Computed values

Calculations on Si-terminated C49-TiSi₂(021) with one Ti atom 1.0 Å below the surface replaced by Sn (axes a < c < b, Sn relaxes off the site) with RPBE on rescaled rev-vdW-DF2 geometries (remark: the same calculation in rev-vdW-DF2 missed its lab check on pure metals; the real surface would probably be partly covered by its own adatoms; metastable, as the impurity lies lower away from the site) yield a substitutional defect formation energy with chemical potentials from solid α-Sn and solid Ti of 2.13 eV.